a cubic Bi2Ir2O7(111)/rhombohedral Bi2GeTe4(0001) stack was studied in r2SCAN+rVV10, where its shortest nearest-neighbor distance across the interface equals 2.73 Å and its interfacial dipole equals -0.286 eV.
cubic Au(110) deposited on cubic Mg3P2(110) was studied in r2SCAN+rVV10 with HSE06 band edges (remark: this method failed a lab check: a barrier's change between two metals on one substrate), where its electron Schottky barrier equals 0.791 eV and its hole Schottky barrier equals 1.44 eV.